Simulation summary

BeSe2 (Pnnm), P = 2 GPa / PBEsol+D3 / volume 16.5 Å³/atom